Calculations on CsCl-type RuGa (r2SCAN structure) with LAK yield a mean Fermi velocity of 6.95 ×10⁵ m/s.

Calculations on N on O's site next to Sr on Hf's site in monoclinic HfO2 (space group P21/c) (charge +3, at a 3-fold site of O, C1 symmetry, local vibrational mode: the 2nd highest of 2, mainly a stretch of O-N) with HSE06 at r²SCAN's lattice (remark: its lab check passed, but had no case like this) yield a harmonic wavenumber of 1323 cm-1.

Calculations on solid C6H16Cl2GeN2 (SMILES CN(C)CC[N+](C)(C)[Ge-]([Cl])[Cl]) (molecular crystal, space group P21/c, 4 formula units per primitive cell) with rev-vdW-DF2 yield a mean Ge-Cl bond length of 2.448 Å, a mean Ge-N bond length of 2.231 Å, a shortest intermolecular Ge-Cl contact of 3.31 Å, a shortest intermolecular Cl-H contact of 2.65 Å and a shortest intermolecular Ge-Ge contact of 4.26 Å.

Calculations on Co_{i} in wurtzite GaN (charge +1, spin 1, about C3v symmetry, nucleus: Ga with 4 N at 1.86 to 2.06 Å and 1 Co at 2.26 Å, 2.26 Å from the atom with the most spin, mean of 3 alike) with PBEsol on HSE06 geometries yield a quadrupole coupling eQVzz/h of ⁶⁹Ga of -48.1 MHz and a net spin on the atom (in its Voronoi cell) of -0.005 electrons.

Calculations on Ti(NH)F3(ads) → TiNF3(ads) + H(ads) on TiN(100) with mixed N/Ti termination with harmonic transition-state theory on r²SCAN+rVV10//rev-vdW-DF2 (remark: the same calculation in rev-vdW-DF2 missed its lab check on barriers) yield a log10 of the forward rate constant in s⁻¹ (200 °C) of -2.0, a log10 of the forward rate constant in s⁻¹ (300 °C) of 0.5, a log10 of the forward rate constant in s⁻¹ (400 °C) of 2.3 and a log10 of the backward rate constant in s⁻¹ (300 °C, per site at unit coverages) of 6.7.

With r²SCAN+rVV10, we obtain for a C atom (bonded to H, N and 2 C; one of 4 alike) of gaseous (N,N'-diisopropylacetamidinato)copper dimer ([Cu(iPr-amd)]2) (isolated molecule) a bond length C-H of 1.09 Å, a bond length C-N of 1.46 Å, a shortest bond length C-C of 1.52 Å and a longest bond length C-C of 1.53 Å.

With r²SCAN, we obtain for polar orthorhombic (Pca21) ZrO2 with Ba on 3.12% of the cation sites and compensating vacancies on 1.56% of the O sites (clamped to the polar phase's (111) plane at -3% biaxial strain, in its own lowest orientation, one quasi-random Zr31BaO63 cell) (remark: not checked against measurements) a shortest edge of the pseudocubic cell of 5.023 Å, a middle edge of the pseudocubic cell of 5.073 Å and a longest edge of the pseudocubic cell of 5.237 Å.

Calculations on the reaction MoOCl4 → MoOCl3* + Cl* on bare Co(0001) (0.84 nm² cell) with r²SCAN+rVV10 (remark: not checked against measurements) yield a reaction energy (from the separated reactants to the adsorbed products, with the surface annealed) of -4.83 eV.

Calculations on Si_{Hf} in HfSiO4 (space group I41/amd, No. 141) (in its lowest form at each charge) with HSE06 (remark: not checked against measurements) yield a change in formation energy at a hydrostatic volume change of +1.5% (charge 0) of 158 meV, a change in formation energy at -2% biaxial strain in the (001) plane (charge 0) of -933 meV, a change in formation energy at +2% biaxial strain in the (001) plane (charge 0) of 515 meV, a change in formation energy at -1% strain under uniaxial stress along [100] in the most favourable orientation (charge 0) of -198 meV and a change in formation energy at +1% strain under uniaxial stress along [100] in the most favourable orientation (charge 0) of 95 meV.

Calculations on an O atom (neighbours Ga at 1.81 Å (which has 3 O), Zn at 1.96 Å (4 O), In at 2.20 Å (5 O); 1.99 Å from the defect) at an O vacancy (charge +1; the missing O was bonded to 3 Ga; nearest metals Ga at 1.8 Å, Ga at 2.0 Å, Ga at 2.4 Å, Ga at 2.8 Å and Zn at 3.4 Å) in a-InGaZnO4 model prepared by cooling at 3 K/ps with LAK on r²SCAN geometries (remark: a learned potential made the glass; this form is never the stable one in HSE06) yield a net s spin on the atom (in its PAW sphere) of 0.004 electrons and a net p spin on the atom (in its PAW sphere) of 0.078 electrons.

With LC-ωPBE-D3(BJ)/SMD//B3LYP-D4, we obtain for Si–O bond cleavage in Si(OSiH3)(OH)2-OSiH3 (a cluster model of SiO2) by HF in aqueous solution (1 further explicit water, etchant at 1 mol/L, associative path) (remark: this method missed its lab check) a Gibbs energy of the reactant complex relative to the separated reactants (25 °C) of 23.2 kJ/mol, a Gibbs energy of the first transition state relative to the separated reactants (Si-F forms and 2 H transfers, 25 °C) of 83.8 kJ/mol, a Gibbs energy of the first intermediate relative to the separated reactants (adduct, 25 °C) of 29.3 kJ/mol, a Gibbs energy of the second transition state relative to the separated reactants (2 H transfers, 25 °C) of 71.4 kJ/mol, a Gibbs energy of the second intermediate relative to the separated reactants (adduct, 25 °C) of 44.2 kJ/mol and a Gibbs energy of the product complex relative to the separated reactants (25 °C) of 17.3 kJ/mol.

With ωB97M(2)//PBE0-D3(BJ), we obtain for the gas-phase reaction GaMe2(OEt) → GaMe2 + OEt (remark: not checked against measurements) a bond dissociation enthalpy at 298 K of 404.8 kJ/mol.

Calculations on an isolated Co adatom on clean β-Mo2N(001) with rev-vdW-DF2 (remark: the same calculation in r2SCAN+rVV10 missed its lab check on barriers) yield a hopping diffusion barrier in the easiest direction of 0.930 eV.

With DD-RSH-CAM, we obtain for interstitial Mo in Ta3N5 (space group Cmcm) (remark: a lower state may be missing; less sure for a partly filled d or f shell; a charge may not be stable; this method missed its lab check) a transition level above valence band (+5/+4) of 0.72 eV, a transition level below conduction band (+5/+4) of 1.58 eV, a transition level above valence band (+2/+1) of 1.83 eV, a transition level below conduction band (+2/+1) of 0.47 eV, a transition level above valence band (+1/0) of 1.98 eV and a transition level below conduction band (+1/0) of 0.32 eV.

With transition-state theory on r²SCAN+rVV10, we obtain for the etch step F2(g) → F (on a further Si) + F (on its neighbour Ge and a further Si), with the surface's Ge-Si parted (the first reaction of F2 near the Si-Ge dimer bond of (*Ge)2(*GeF)SiF; Ge in place of three of the site's Si neighbours) on F-terminated Si(100)-(2×1), one F per dimer atom (1.18 nm² cell) (remark: this method missed its lab check on barriers; another bond may react more easily) a log10 of the rate of crossing the barrier in s⁻¹ (from the gas at 1 Torr, per free site, 25 °C) of 5.0, a log10 of the rate of crossing the barrier in s⁻¹ (from the gas at 1 Torr, per free site, 250 °C) of 4.3 and a log10 of the rate of crossing the barrier in s⁻¹ (from the gas at 1 Torr, per free site, 600 °C) of 4.1.

With TASK, we obtain for an N vacancy close to the Si3N4/Al0.25Ga0.75N interface for the two polar orientations of Al0.25Ga0.75N (1.4 Å into the amorphous Si3N4 from interface 2, the N face, (000-1), of Al0.25Ga0.75N against Si3N4, at a site bonded to 3 Si) (remark: one site in one model; a metastable level in HSE06; not converged with the cell's size; the same calculation in HSE06 missed its lab check) a transition level above valence band of Al0.25Ga0.75N (0/-1) of 1.96 eV.

With PBEsol, we obtain for V_Zr–V_Si complex in ZrSi (space group Cmcm, No. 63) (remark: the same calculation in r2SCAN missed its lab check on diffusion in compounds) a migration barrier (along a) of 1.91 eV, an activation energy of diffusion, formation plus migration (along a, stoichiometric crystal at 300 °C) of 6.18 eV, a migration barrier (along c) of 1.91 eV and an activation energy of diffusion, formation plus migration (along c, stoichiometric crystal at 300 °C) of 6.18 eV.

With RPBE on r²SCAN geometries, we obtain for Mn_Ru at the (0001) I1 stacking fault in Ru (space group P63/mmc, No. 194) (remark: not checked against measurements) a segregation energy (on the site nearest the fault plane, negative if bound) of -0.093 eV.

Calculations on the gas-phase reaction Ru(hfac)2(CO)2 + NH3 → Ru(NH2)(hfac)(CO)2 + Hhfac (hfac: hexafluoroacetylacetonato) with PBE0-D3(BJ) (remark: not checked against measurements) yield a reaction enthalpy at 298 K of 136.3 kJ/mol and a reaction entropy at 298 K and 1 bar of 68 J/(mol K).

With r²SCAN-D4//ωB97X-D3(BJ), we obtain for the gas-phase dissociation MnOBr2 → MnBr2 + O (remark: not checked against measurements) a bond dissociation energy at 0 K of 3.31 eV.

With r²SCAN, we obtain for interstitial O in amorphous In-Ga-Zn oxide (In:Ga:Zn = 2:1:3) (at a site where it rests at charge 0 as a peroxide ion, with O bonded to In at 2.09 Å, In at 2.19 Å, and O bonded to In at 2.20 Å, Zn at 2.24 Å) (remark: a learned potential made the glass; not checked against measurements, and a related check on crystals missed; a single hole may be bound too weakly; one site in one model) a transition level below conduction band (0/-1) of 0.81 eV, a transition level below conduction band (-1/-2) of 0.82 eV, a transition level above valence band (0/-1) of 0.30 eV and a transition level above valence band (-1/-2) of 0.29 eV.

Calculations on Ru_{i} in trigonal Te (space group P3121, No. 152) with HSE06 (remark: an unsure finite-size correction; a lower state may be missing; a charge may not be stable; this method missed its lab check on levels) yield a zero phonon line (electron capture at charge +1) of 0.37 eV, a relaxation energy (electron capture at charge +1) of 0.07 eV, an emission peak if radiative (electron capture at charge +1) of 0.30 eV and an emission width at 300 K (electron capture at charge +1) of 0.14 eV.

Calculations on the gas-phase reaction TiH4 + H2S → TiH3(SH) + H2 with PBE0-D3(BJ)//ωB97M-V (remark: not checked against measurements; the reactants first form a complex; a lower saddle may have been missed; the barrier from the reactants' complex may be much higher) yield an activation enthalpy at 298 K (one step, from separated reactants) of -45.8 kJ/mol.

Calculations on the gas-phase dissociation GeMe2F2 → GeMe2F + F with ωB97M-V//ωB97X-D3(BJ) (remark: not checked against measurements) yield a bond dissociation energy at 0 K of 5.70 eV.

Calculations on the reaction O-H* + RuO4 → O* and (RuO4·H)* on amorphous WO3 with an OH density of 4.1 nm⁻², as a model of native W oxide (1.46 nm² cell, gas at 10 Pa) with transition-state theory on r²SCAN+rVV10 (remark: this method missed its lab check on sticking probabilities; one patch of a glass that a learned potential made; with estimated vibrations) yield a log10 of the prefactor of the reaction from the adsorbed state in s⁻¹ (250 °C) of 11.6 and a log10 of the rate constant of the reaction from the adsorbed state in s⁻¹ (250 °C) of -0.2.

Calculations on OSiO adsorbed on Ru/Si-terminated CsCl-type RuSi(110) with rev-vdW-DF2 (remark: this method missed its lab check; the surface itself rearranges; a pose that displaces a surface atom is lower) yield a formation energy (against H2O(g), SiH4(g) and H2(g)) of -1.71 eV.

Calculations on the reaction BOI(g) + e⁻ → BI⁺(g) + O⁻(g) + e⁻ with PBE0-D3(BJ)//ωB97X-D3(BJ) (remark: not checked against measurements) yield a thermochemical threshold energy at 0 K of 16.19 eV.

Calculations on the negative-ion formation pathway Ge(OH) + e⁻ → OH⁻ + Ge in the gas phase with B2GP-PLYP-D3(BJ)//ωB97X-D3(BJ) (remark: not checked against measurements; an atom's spin-orbit lowering may be too small) yield a thermochemical threshold energy at 0 K of 2.49 eV.

Calculations on the HfSi(210) surface reaction HN(CH3)2* → N(CH3)2* + H* (Si-terminated slab, cell edges b < c < a) with harmonic transition-state theory on r²SCAN+rVV10//rev-vdW-DF2 (remark: the same calculation in rev-vdW-DF2 missed its lab check on barriers) yield a log10 of the forward rate constant in s⁻¹ (200 °C) of 3.0, a log10 of the forward rate constant in s⁻¹ (300 °C) of 4.8, a log10 of the forward rate constant in s⁻¹ (400 °C) of 6.2, a log10 of the backward rate constant in s⁻¹ (300 °C, per site at unit coverages) of 7.1 and a log10 of the reaction probability per collision from the gas (300 °C) of 0.0.

With r²SCAN, we obtain for fcc Rh Σ11 (113)[1-10] symmetric tilt grain boundary containing Mg solute (most stable site, one solute atom per 0.84 nm²) a shortest Mg-Rh distance from the solute of 2.72 Å, a Bader charge of the Mg solute of 1.61 e and a Voronoi volume of the Mg solute of 14.9 Å³.

Calculations on an O atom (neighbours Ga at 1.85 Å (which has 4 O), Zn at 1.97 Å (5 O), Zn at 1.99 Å (4 O), Zn at 2.19 Å (5 O); 2.39 Å from the defect) at interstitial H (charge 0; as H on metal; nearest metals Zn at 1.8 Å, Zn at 2.4 Å, Ga at 2.7 Å, Ga at 2.8 Å and In at 3.3 Å) in amorphous 1:3:6 indium-gallium-zinc oxide with HSE06 on r²SCAN geometries (remark: a learned potential made the glass; the structure isn't a minimum in HSE06; this form is never the stable one in HSE06) yield an isotropic ¹⁷O hyperfine coupling of -49.5 MHz, a principal ¹⁷O hyperfine value (smallest in size) of -31.7 MHz, a principal ¹⁷O hyperfine value (middle in size) of -31.9 MHz and a principal ¹⁷O hyperfine value (largest in size) of -84.9 MHz.

With r²SCAN+rVV10, we obtain for the reaction Si-O + NH3 → Si-NH2 + H-O of one molecule with one Si-O bond in a-Al2SiO5 (at one 1.61 Å bond picked for a low transition state, with the attacked Si bonded to 4 O, and the leaving O to 1 Si and 1 Al at an angle of 122° to the bond, before the molecule comes) (remark: a learned potential made the glass) a Bader charge of the attacked Si of 3.24 e and a Bader charge of the leaving O of -1.62 e.